Calculated properties

formula	space group	case	functional	remark	result
wurtzite aluminum nitride	P6$_{3}$mc	aluminum-site tungsten, N↑ − N↓ equivalent to 1 μB at q = +2 and 2 μB at q = +1	HISS	such values missed their lab check	Franck–Condon relaxation energy in charge state +2 after a vertical transition from charge state +1 0.87 eV; dimensionless Huang–Rhys coupling constant S for the defect relaxing in charge state +2 from its charge +1 geometry 16; energy of the effective phonon mode at charge +2, 1D configuration coordinate for the +2/+1 transition 47 meV; Franck–Condon relaxation energy in charge state +1 after a vertical transition from charge state +2 0.87 eV; dimensionless Huang–Rhys coupling constant S for the defect relaxing in charge state +1 from its charge +2 geometry 16; energy of the effective phonon mode at charge +1, 1D configuration coordinate for the +2/+1 transition 46 meV
single Mo adatom on Al(111) with Zn in a quarter of its top layer	-	-	r2SCAN+rVV10	this method missed its lab check on metal adatoms; a lower site may have been missed; the adatom is metastable, as it's lower once it enters or rearranges the surface; the adatom is partly embedded, or the surface buckles under it; functionals disagree on its spin; the added element's arrangement is assumed	energy of adsorption from the free atom (negative for stable adsorption) -2.842 eV
bare Ni(111) surface	-	ordered monolayer of the carboxylic acid C12H25NO2 (R-COOH → RCOO* + ½ H2, R = 11-aminoundecyl), 4.81 molecules/nm², 1 per cell	BEEF-vdW on rev-vdW-DF2 geometries	this kind of calculation missed its lab check; such changes were mostly too negative	change in work function after coating (Δφ) -2.18 eV
dissociative ionization of gaseous ZrCl$_{3}$(OAc) into ZrCl$_{2}$(OAc) + Cl⁺ + 2 e⁻ by electron impact	-	-	CCSD(T)//ωB97X-D3(BJ)	not checked against measurements	0 K thermochemical threshold energy 17.64 eV